PET-OMat-S (machine-learned potential) predicts that Mg6S5Te (P3m1) (remark: without LO-TO splitting) has an ω_max(Γ) of 384 1/cm.